We ran rVV10 on Zr$_2$HfSiO$_8$ in No. 121 (under an applied pressure of 15 GPa) and found that its calculated bandgap is 4.2 eV. We ran PBEsol+DMFT on TiS in No. 187 and found that its max. long-lived d moment (PM state) is 0.067 μB, its maximum instantaneous local moment of a d shell is 1.576 μB and its m*/m$_{band}$ is 1.241. When CsAlH2 in Cmcm is calculated with LAK, the calculated min. direct gap is 1.090 eV. When Cd3Zn4S7 in R3m is calculated with PBEsol (remark: doubtful), the mean electronic dielectric constant ε$_∞$ is 6.290, the average lattice thermal conductivity at 300 K is 7.588 W/(m·K), the κ$_L$ perpendicular to c at 300 K is 8.077 W/(m·K), the lattice thermal conductivity parallel to c (300 K) is 6.612 W/(m·K), the lattice thermal conductivity (κ$_{xx}$ + κ$_{yy}$ + κ$_{zz}$)/3 at 300 K with one isotope per element is 7.896 W/(m·K) and the static refractive index n(0) averaged over directions is 2.508. When Mg$_5$Hf in No. 10 is calculated with SCAN+rVV10, the mean atomic volume is 22 Å³/atom. When Al$_3$NbTi$_2$ in No. 164 is calculated with PET-OMAD-S (machine-learned potential), the frequency of the lowest Γ-point optical mode (negative values denote imaginary frequencies) is 118.6 cm^-1. When InVTiC in No. 164 is calculated with r²SCAN, the phonon-limited in-plane resistivity ρ$_{ab}$ at 300 K is 37.14 μΩ·cm, the c-axis electron-phonon resistivity at 300 K is 110.0 μΩ·cm, the λ is 0.685 and the 300 K electron mean free path is 7.526 nm. When ZnHgCdSe$_3$ in No. 156 is calculated with PET-MAD-S 1.6 (machine-learned potential) (remark: without LO-TO splitting), the highest optical phonon frequency at Γ is 214 cm^-1. When YCo2Ge2 in I4/mmm (-3% biaxial strain in the (001) plane) is calculated with HSE06, the frequency of the lowest Γ-point optical mode (negative values denote imaginary frequencies) is 154.2 cm^-1. When AlInZnS$_4$ in No. 82 (-1.5% isotropic strain within the (100) plane) is calculated with PBEsol, the frequency of the lowest Γ-point optical mode (negative values denote imaginary frequencies) is 89.20 cm^-1, the mean electronic dielectric constant ε$_∞$ is 5.909 and the static refractive index n(0) averaged over directions is 2.431. We ran r²SCAN on GaNbZrC in No. 186 and found that its average DOS within approximately ±0.2 eV of the Fermi level is 0.289 states/eV per atom. We ran r²SCAN on ScBiV2O8 in I-4m2 and found that its directionally averaged hole effective mass (harmonic mean) is 1.139 m₀, its largest normal-mode wavenumber at the simulation cell's Brillouin-zone center is 913.3 cm^-1 and its formation energy referenced to the I41/amd phases of BiVO$_4$ and ScVO$_4$ is 34.40 meV atom⁻¹.